Compound; Space group; Case; Method; Remark; Valence band maximum below the vacuum level [eV]
C20H26O16Zn2; P-1, No. 2; (001)-oriented surface, 2 H termination above O, from the bulk band edges; r2SCAN+rVV10; -; 6.10
sillenite-type bismuth silicon oxide; -; (310)-oriented surface, Bi (out of Bi2O3) termination above a half layer of O, 3 O, a half layer of O, O, BiO3 (out of Bi2O3) and Bi2O, from the bulk band edges; DFT (r2SCAN); -; 5.29
BaGd2PdO5; P4/mbm; (101) surface, ending in Gd over 2 O, from the bulk band edges; hybrid DFT (HSE06); -; 4.82
Fe2Se3S; Pm, No. 6; (110)-oriented surface, 2 Se termination above 2 Fe, from the bulk band edges; DFT (r2SCAN); -; 4.98
Cu2ZrTe2Se; C2/m, No. 12; (100)-oriented surface, Cu termination above TeSe, from the bulk band edges; DFT (r2SCAN); -; 4.57
Ag2GeTe2S; Cmc2_1, No. 36; (110)-oriented surface, GeTeS termination above Ag, from the bulk band edges; r2SCAN+rVV10; -; 5.20
BaCo2V2O8; I41/acd; (101) surface, ending in O (out of CoO2) over CoO (out of CoO2) and O, from the bulk band edges; hybrid DFT (HSE06); -; 6.82
NdZnAsO; P4/nmm, No. 129; (101)-oriented surface, As termination above ZnO, from the bulk band edges; DFT (r2SCAN); 4f levels left out; 4.77
C6H4Cl2CuN2S; P2_1/m, No. 11; (001)-oriented surface, 2 H termination above a half layer of C and C2H2, from the bulk band edges; hybrid DFT (HSE06); -; 5.68
Sr6Sc2Al4O15; C2, No. 5; (100)-oriented surface, O termination above SrScO and Al, from the bulk band edges; hybrid DFT (HSE06); -; 5.68
CaGeN2; I-42d; (110) surface, ending in N over CaGe, from the bulk band edges; hybrid DFT (HSE06); -; 4.96
Ag3FeF8; P1, No. 1; (100)-oriented surface, Ag termination above 4 F, from the bulk band edges; hybrid DFT (HSE06); -; 7.99